DFT results

Task: estimate the r²SCAN result for orthorhombic Al2Mo2TaW3 (#25).
Answer: DOS near E_F (about ±0.4 eV) 0.336 states/eV per atom, shear modulus (VRH average) 137.5 GPa, aggregate Young's modulus Y (VRH) 347.2 GPa, W3Mo3Al2–W3Ta3Al2 mixing energy (Pmm2 endmembers as reference) -22.69 meV per atom, Poisson's ratio (Hill) 0.263 and isotropic aggregate V_P 5.722 km s⁻¹

Task: estimate the r²SCAN result for the point defect Fe_Mn in triclinic H4MnPO5F (#2) (1 of 4 replaced).
Answer: cell spin magnetic moment 19 μ_B and maximum local spin moment 4.429 μ_B